| Crystal | Symmetry | System | Method | Result |
|---|---|---|---|---|
| TiCrAs | P-62m | (10-11) surface | DFT (r2SCAN) | surface energy per unit area 1.6 J/m² |
| Y2Te3 | Fddd | - | hybrid DFT (HSE06) | calculated minimum direct energy gap 1.29 eV |
| Ti3VGa2N2 | P3m1 | - | DFT (r2SCAN) | D_calc 5.97 g/cm³; decomposition energy ΔE_d (compound minus competing phases) 24 meV atom⁻¹; crystal binding energy relative to isolated atoms 5.46 eV/atom; D(E_F) 0.38 per eV per atom |
| MoS2 | P6_3/mmc | - | QSGW with the vertex | vertex-corrected QSGW band gap 1.22 eV; lowest direct QP bandgap (QSGW incl. vertex correction) 2.22 eV |